triclinic NpP2BrO8 (P-1) | DFT (r2SCAN) | cell volume per atom: 16.6 Å³ per atom
cubic SnIrCoZr (F-43m) | DFT (r2SCAN) | cell volume per atom: 16.7 Å³ per atom
triclinic Co2Fe3VP6O24 (P1) | r2SCAN+U | cell volume per atom: 12.0 Å³ per atom
MoCr2Si (P42/mmc) | DFT (r2SCAN) | cell volume per atom: 13.0 Å³ per atom